Computed values

| Compound | Space group | Case | Method | Remark | Average electron effective mass [m0] |
|---|---|---|---|---|---|
| C16H12S2 | P21 | - | HSE06+D3 | - | 6.34 |
| rhombohedral perovskite LaGaO₃ | - | under +1.8% shear between [0001] and [1-100] | r2SCAN | - | 0.48 |
| ordered Cd₀.₆Mg₀.₄Se₀.₈Te₀.₂ | Imm2 | - | PBEsol | - | 0.11 |
| ordered Ba₀.₅Sr₀.₅Tl₂O₂ | P2/m | - | r2SCAN | - | 0.32 |
| LaYAl2O6 | Imm2 | +1.6% uniaxial strain along [100], other dimensions held | r2SCAN | - | 0.77 |
| As₂OS₂ | C2/m | - | r2SCAN+D4 | - | 0.47 |
| La3NbO7 | Pnma | -2.4% biaxial strain in the (100) plane | r2SCAN | doubtful | 1.69 |
| HfZrN₂O | I4mm | - | LDA | doubtful | 0.32 |
| Na2Ba2UO2S4 | P-1 | +2.4% uniaxial strain along [001] | PBEsol | doubtful | 6.31 |
| C₁₂H₁₂N₂O₂ | P-1 | under 3 GPa | rVV10 | - | 1.85 |
| C2H2Cl4 | P21/c | - | TASK | doubtful | 4.77 |
| C₃BrN | P2₁/m | under 2 GPa | rev-vdW-DF2 | - | 0.83 |